Computed values

- 12-cation-layer rutile (P42/mnm) TiO₂(001) slab in vacuum, clean slab: r2SCAN+rVV10 (remark: not checked against measurements; these methods wrongly put other TiO2 phases below rutile) energy with the rutile-structured bulk (P42/mnm) taken as zero 369.5 meV per cation